Computed values

Al at the Σ19 symmetric tilt GB in fcc Cu with boundary plane (331) and tilt axis [1-10], areal solute density 0.9 atoms/nm² by r²SCAN (remark: this method missed its lab check) -> ΔE_seg of the lowest-energy segregation site vs. the most stable bulk Cu site (negative = favourable) -0.12 eV